Q: What does CHGNet 0.3.0 (machine-learned potential) give for ZnNi3TiSiO8 [R3m]?
A: The bulk modulus is 136 GPa.

Task: estimate the SevenNet-l3i5 (machine-learned potential) result for Ba5SrGaBiO2 [Pmm2].
Answer: bulk modulus 30 GPa